DFT results

Within B3LYP-D4/C-PCM, the Si-Ge bond oxidation intermediate of Si(GeH3)(OH)2-GeH3 (cluster model of SiGe) with HO2⁻ in aqueous solution (no further explicit waters, etchant at 1 mol/L, multistep oxidation; at this point: adduct) is found to have a Si–Ge distance to the leaving group of 2.438 Å.
Within B3LYP-D4/C-PCM, the transition state in the aqueous oxidation of the Si-Ge bond of SiH-Ge at a corner of a ten-atom cage cut from silicon and capped with H, as on a (111) face, with Si elsewhere (a cluster model of SiGe) by peracetic acid (3 further explicit waters, etchant at 1 mol/L, one-step oxidation; at this point: Si-O forms, Ge-O forms, Si-Ge breaks, O-O breaks and H transfer) is found to have a Si–Ge distance to the leaving group of 2.505 Å, a magnitude of the imaginary wavenumber of 499 1/cm, a silicon–oxygen separation along the forming bond of 1.825 Å and an angle between the forming bond and the leaving-group bond of 73 degrees.
Within B3LYP-D4/C-PCM, IM2 (aqueous Si–Ge cleavage by HF2⁻, SiH2(GeH3)-GeH3 cluster model of SiGe) (6 further explicit waters, etchant at 1 mol/L, associative path; at this point: with the bond broken and a new group on the center) is found to have a Si–Ge distance to the leaving group of 4.040 Å, a d(Si–F) of the new bond of 1.661 Å and a ∠(new ligand–central atom–leaving group) of 92 degrees.
the third transition state in the aqueous cleavage of the Si-Ge bond of SiH-Ge at a corner of a ten-atom cage cut from silicon and capped with H, as on a (111) face, with Si elsewhere (a cluster model of SiGe) by HF2⁻ (3 further explicit waters, etchant at 1 mol/L, associative path; at this point: H transfer) was studied in B3LYP-D4/C-PCM, where its Si–Ge distance to the leaving group equals 3.797 Å and its magnitude of the imaginary wavenumber equals 905 1/cm.